First-principles data

Compound, Symmetry, Case, Functional, Remark, Result
AgIn(11-20) surface, P-6m2, thickness t = 8.1 Å, r2SCAN, doubtful, density of states within about 0.2 eV of the Fermi level 0.250 states/eV per atom
columbium (Nb), Im-3m, -, PBE, -, density of states within about 0.2 eV of the Fermi level 1.532 states/eV per atom; mean Fermi velocity 5.543 10⁵ m/s
As2NaSn2(11-20) surface, R-3m, thickness t = 6.1 Å, PBE, -, density of states within about 0.2 eV of the Fermi level 0.883 states/eV per atom
GePd2Si, Pmc2_1, -, r2SCAN, -, density of states within about 0.2 eV of the Fermi level 0.231 states/eV per atom
CN2Ta3(010) surface, Amm2, thickness t = 18.3 Å, PBE, -, density of states within about 0.2 eV of the Fermi level 0.343 states/eV per atom
Mg5Pb, P-62m, "(10-10) surface, 19.3 Å film", LDA, -, density of states within about 0.2 eV of the Fermi level 0.462 states/eV per atom
C2GeSi2Sn, P3m1, -, PBE, -, density of states within about 0.2 eV of the Fermi level 0.130 states/eV per atom
Al3Cu2(10-11) surface, R-3m, thickness t = 7.3 Å, PBE, doubtful, density of states within about 0.2 eV of the Fermi level 0.259 states/eV per atom
tantalum(IV) carbide (TaC), -, "(001)-oriented slab, ~11 Å thick, outermost Ta replaced by Nb", r2SCAN, -, density of states within about 0.2 eV of the Fermi level 0.315 states/eV per atom
hafnium monosilicide (HfSi), P6_3/mmc, "(11-20) slab, thickness t = 7.5 Å", PBE, doubtful, density of states within about 0.2 eV of the Fermi level 0.416 states/eV per atom
Li2PdAl, F-43m, "(110) surface, 8.6 Å film", r2SCAN, doubtful, density of states within about 0.2 eV of the Fermi level 0.430 states/eV per atom
Ir2MoSi2Zr(010) surface, Pmc2_1, thickness t = 21.7 Å, PBEsol, -, density of states within about 0.2 eV of the Fermi level 0.621 states/eV per atom
CrB-type calcium monosilicide(001) surface, Cmcm, thickness t = 5.8 Å, r2SCAN, -, density of states within about 0.2 eV of the Fermi level 1.061 states/eV per atom
GePdPtSi(010) surface, P2_1/m, thickness t = 3.6 Å, PBE, -, density of states within about 0.2 eV of the Fermi level 0.661 states/eV per atom
rock-salt ZrN, Fm-3m, -, SCAN, -, density of states within about 0.2 eV of the Fermi level 0.316 states/eV per atom; mean Fermi velocity 10.63 10⁵ m/s
FeB-type lanthanum monosilicide, Pnma, -, r2SCAN, -, density of states within about 0.2 eV of the Fermi level 0.821 states/eV per atom